Compound & System & Functional & Remark & Result \\
\hline
interstitial H near the interface of amorphous HfO2 on amorphous SiO2 & 0.1 Å into the amorphous HfO2 from interface 1, bonded to 1 O at charge +1, bonded to 1 Si at charge -1 & HISS & one site in one model; a metastable level in HSE06; includes a wider rearrangement of the stack; the H stays a proton, with its electrons on the stack's own atoms; not converged with the cell's size; the same calculation in HSE06 missed its lab check & thermodynamic charge-state transition energy (0/-1) measured from the valence band top of amorphous HfO$_{2}$ 2.57 eV \\
N-decorated O vacancy near the interface of amorphous HfO$_{2}$ on amorphous Al$_{2}$O$_{3}$ & depth in a-Al$_{2}$O$_{3}$ = 0.1 Å, relative to interface 1 & TASK & one site in one model; a metastable level in HSE06; the glass itself may hold the carrier; includes a wider rearrangement of the stack; the same calculation in HSE06 missed its lab check & thermodynamic charge-state transition energy (+3/+2) measured from the valence band top of amorphous HfO$_{2}$ 0.60 eV \\